DFT results

binary-encounter-Bethe (BEB) theory on Hartree-Fock orbitals with an ωB97M-V threshold gives gaseous Me2O (name: dimethyl ether) (remark: not checked against measurements) an electron-impact total ionization cross section (TICS) at 100 eV of 7.18 Å², an electron-impact total ionization cross section (TICS) at 200 eV of 5.90 Å², an electron-impact total ionization cross section (TICS) at 500 eV of 3.54 Å² and an electron-impact total ionization cross section (TICS) at 1000 eV of 2.17 Å².